DFT-PBEsol gives the band of the N-H stretch of weakly hydrogen-bonded NH bonded to two Si (one mode per cell) at the reacting site after the step N-H* + SiMe3(NMe2) → N-SiMe3* + HNMe2 on Si(100)-2×1 saturated with one NH2 and one H per dimer (NH2 groups aligned on one side of the row) (simulation cell of 1.2 nm²) (remark: not checked against measurements; the product may have lower forms) an infrared intensity (per cell, field normal to the surface) of 0.7 km/mol.

rev-vdW-DF2 gives the band of the antisymmetric N-H stretch of NH2 bonded to Si (the lower in wavenumber of 2 such; 2 modes per cell) on amorphous Si3N4 with 4.3 NH2/nm² and 4.3 NH/nm² (simulation cell of 1.2 nm²) (remark: not checked against measurements; one small patch, and a learned potential made the glass) an infrared intensity (per cell, field normal to the surface) of 3.1 km/mol.

DFT-PBEsol predicts that the band of the rock of CH3 bonded to C (mixed with the C-C stretch of CH2 bonded to C and Si; skeletal bend at Si bonded to C and three O; the lower in wavenumber of 2 such; one mode per cell) at the reacting site after the step O-H* + Si(nPr)(OMe)3 → O-Si(nPr)(OMe)2* + MeOH on amorphous SiO2 with 4.1 OH per nm² (1.5 nm² cell) (remark: not checked against measurements; one small patch, and a learned potential made the glass; the product may have lower forms; rough, from few k-points) has an infrared intensity (per cell, summed over both in-plane directions) of 4.9 km/mol.